Crystal & Symmetry & Case & Theory & Average nearest-neighbor distance [Å] & ⟨d_NN⟩ (Cd site, 4-fold coordination) [Å] \\
\hline
PbCdSe₂ & Pmmn, #59 & in the PbZnSe₂ lattice & rev-vdW-DF2 & 2.768 & 2.722 \\